La1 N3 Sc2 (space group P-3m1), lattice fixed to that of YSc2N3 by GGA-PBE → mean nearest-neighbour distance 2.292 Å, ⟨d_NN⟩ (La site, 6-fold coordination) 2.482 Å
B2 TiPd by SCAN (remark: doubtful: it includes the strain energy of another functional's geometry) → E_f -0.55 eV per atom
ordered Ge0.75Sn0.25 (space group P-3m1), ε_biax = -1.6% in the (0001) plane by GGA-PBE → volume per atom 26.2 Å^3/atom
Pb3 S7 Zr2 (space group I4/mmm) by GGA-PBE → volume per atom 25.6 Å^3/atom
ScLaLuAlO6 (space group R3), on the lattice of ScLaBiAlO6 by r²SCAN → harmonic mean of the directional hole effective masses 1.120 m₀
SiGe (space group Pmma), -1.2% biaxial strain in the (100) plane by PW91 → calculated direct band gap 0.452 eV
Ge1 O8 Si2 Zr1 (space group P2/m), ε_biax = -2% in the (100) plane by DFT-LDA → CBM effective mass 0.72 m₀
SnPtS4, sheet, +1% uniaxial strain along a shortest lattice vector by HSE → electron affinity (EA) 4.65 eV